Simulation summary

We ran rVV10 on MoS8TiW2 [Pmm2, no. 25] and found that its E_form is -0.99 eV/atom.
When La3YBi4 [Cmmm] is calculated with MACE-MPA-0 (machine-learned potential), the E_form is -1.02 eV/atom.
We ran vdW-DF2 on TaZr2TiN4 [Pmm2] (remark: doubtful: it includes the strain energy of another functional's geometry) and found that its E_form is -1.62 eV/atom.
When Au6GaHf [P4/mmm, no. 123] is calculated with LAK (remark: doubtful: it includes the strain energy of another functional's geometry), the E_form is -0.06 eV/atom.
When O8Sn3Zr [I-42m, no. 121] is calculated with r2SCAN meta-GGA, the E_form is -2.20 eV/atom.
When AuPt2 [I4/mmm, no. 139] is calculated with OFR2, the E_form is 0.05 eV/atom.
We ran SevenNet-0 (machine-learned potential) on Al2BiGa2P3 [P3m1, no. 156] and found that its E_form is -0.35 eV/atom.
We ran DFT (PBEsol) on SrGaBS4 [P4/nbm] and found that its E_form is -1.08 eV/atom.
When N4RuTiV2 [P-3m1, no. 164] is calculated with SevenNet-0 (machine-learned potential), the E_form is -0.71 eV/atom.
When Ge2SSeTe2 [Imm2, no. 44] is calculated with HSE06 hybrid DFT (remark: doubtful: it includes the strain energy of another functional's geometry), the E_form is 0.17 eV/atom.
We ran DFT (PBEsol) on Bi4CaMg5 [P-3m1, no. 164] and found that its E_form is -0.40 eV/atom.
When HfZrMo2Ge2 [I4mm] is calculated with mBEEF, the E_form is -0.57 eV/atom.
We ran PBEsol+D3(BJ) on BaKSb [F-43m, no. 216] and found that its E_form is -0.75 eV/atom.
When As3Ba2Fe2Rh2Sb [C2, no. 5] is calculated with MACE-MPA-0 (machine-learned potential), the E_form is -0.60 eV/atom.
When AlGa2N3 [C222_1, no. 20] is calculated with r2SCAN meta-GGA, the E_form is -0.97 eV/atom.
When HfNbSi [Ima2] is calculated with revTPSS, the E_form is -0.77 eV/atom.
When Ge3Hg4S4Sn [P3m1, no. 156] is calculated with AM05 (remark: doubtful: it includes the strain energy of another functional's geometry), the E_form is -0.09 eV/atom.
When MgSbS2Br [C2/m] is calculated with r2SCAN meta-GGA, the E_form is -1.07 eV/atom.
We ran PBEsol+D3 on BiBrSr4Te2 [I4/mmm, no. 139] and found that its E_form is -1.75 eV/atom.
We ran r²SCAN+rVV10+SOC on AgAu3 [Pmm2, no. 25] and found that its E_form is -0.04 eV/atom.
When Al3Ge4La4Pt [C2, no. 5] is calculated with BEEF-vdW, the E_form is -0.78 eV/atom.
When MgSe4W [C2/c, no. 15] is calculated with vdW-DF-cx, the E_form is -0.47 eV/atom.
We ran DFT-LDA on ClCsI6 [R-3m, no. 166] and found that its E_form is -0.93 eV/atom.
When I6In2KY [R3, no. 146] is calculated with DFT (PBEsol), the E_form is -1.19 eV/atom.